Calculated properties

formula, system, theory, remark, result
clean Si(100)-p(2×2) buckled-dimer surface after addition of 6.8 HBr per nm², "recoil ejection of Br from the surface, kick along the outward normal to the Br atom, which has 1 Br-Si bond to the surface and is outermost, 1.18 nm² cell at 0 K, one trajectory after a recoil of 4.076 eV, the departing fragment being the kicked atoms with any ligands that hung on them, less any that have broken away", r²SCAN molecular dynamics, "may be off, as the trajectory didn't conserve energy well", magnetization inside the outgoing fragment's atomic spheres at 18.39 fs 0.00 Bohr magnetons; magnetization inside the outgoing fragment's atomic spheres at 35.99 fs 0.00 Bohr magnetons; magnetization inside the outgoing fragment's atomic spheres at 57.99 fs 0.00 Bohr magnetons; magnetization inside the outgoing fragment's atomic spheres at 88.79 fs 0.00 Bohr magnetons; magnetization inside the outgoing fragment's atomic spheres at 126.19 fs 0.00 Bohr magnetons; magnetization inside the outgoing fragment's atomic spheres at 394.59 fs 0.08 Bohr magnetons
monoclinic zirconium(IV) oxide, "Ta–Hf defect pair (Ta_Zr–Hf_Zr), charge 0, spin 1/2, about C1 symmetry, nucleus: O with 1 Ta at 2.15 Å and 3 Zr at 2.18 to 2.29 Å, 2.15 Å from the atom with the most spin", r²SCAN on HSE06 geometries, in a test radical the isotropic part was over 25% off the all-electron value, a_iso(¹⁷O) -2.10 MHz; anisotropic part b of the ¹⁷O hyperfine interaction (A∥ = a_iso + 2b) -3.95 MHz
a-In-Zn-O (cation ratio In:Zn = 1:2), "O atom (bonded to 2 In and 2 Zn; 2.94 Å from the defect) at an O vacancy (charge 0; the missing O was bonded to 2 In and 2 Zn; nearest metals Zn at 1.5 Å, Zn at 1.6 Å, In at 2.3 Å, In at 2.6 Å and Zn at 2.9 Å)", r²SCAN, "such values missed their lab check; a learned potential made the glass; the sign means little, as η is near 1", ¹⁷O QCC (C_Q) -3.17 MHz; asymmetry parameter of the nuclear quadrupole interaction 0.90
"H-doped MgZnO2 (Pmc2₁), 3.12% H_O, 1.3×10²¹ cm⁻³", "ordered alloy, periodic array of neutral dopants, site beside 2 Mg and 2 Zn, at the undoped r2SCAN lattice, site symmetry m, no spin-orbit coupling", TASK on r²SCAN geometries, "not checked against measurements; another form is close in energy, and other methods may prefer it", Bloch character of the unfolded band at the Fermi energy 69 %; fraction of the band's weight on hydrogen at the Fermi surface 0.9 %; host band weight on the substitution site before doping (at the Fermi surface) 2.1 %